{"compound": "Na2AgPS4", "space_group": "I-4", "system": "on the lattice of Na2AgAsS4", "method": "DFT (LDA)", "theoretical lowest direct band-gap energy E_dir [eV]": 1.686}
{"compound": "ordered Ge1.5Si1.5N4", "space_group": "C2", "method": "hybrid DFT (HSE06)", "theoretical lowest direct band-gap energy E_dir [eV]": 4.813}
{"compound": "hafnium oxide", "space_group": "P4_2/nmc", "system": "+3% shear strain between [001] and [110]", "expt.": "unstrained HfO2 (phase not stated): smallest direct gap = 5.9 eV", "method": "MS2", "theoretical lowest direct band-gap energy E_dir [eV]": 5.037}
{"compound": "Sb4Se2S3", "space_group": "C2/c", "method": "HSEsol", "theoretical lowest direct band-gap energy E_dir [eV]": 0.967, "median ħω of optical transitions [eV]": 3.849}